{"formula": "marcasite-type ruthenium ditelluride", "case": "H in an interstitial position", "xc": "DFT-HSE06", "(1+/1−) charge transition level above the VBM [eV]": 0.77, "(1+/1−) charge transition level below the CBM [eV]": 0.31}
{"formula": "CdSO₄·H₂O", "sg": "P2₁/c", "case": "H-site vacancy, site 4e at 0.43 0.07 0.3", "xc": "r2SCAN with HSE06 band edges", "(1+/0) charge transition level above the VBM [eV]": 0.96, "(1+/0) charge transition level below the CBM [eV]": 4.66, "(0/1−) charge transition level above the VBM [eV]": 1.69, "(0/1−) charge transition level below the CBM [eV]": 3.94}